Computed values

compound & symmetry & system & theory & result \\
\hline
Cr$_2$HgS$_4$ & #141 & Sb$_{\mathrm{Hg}}$, 1 in 4 & GGA-PBE & net spin moment of the cell 23.26 μB; largest spin moment on one atom 2.827 μB \\
Sr$_3$BaF$_4$I$_4$ & - & atomically thin sheet & GGA-PBEsol & mean in-plane Young's modulus of the sheet 45.78 N/m \\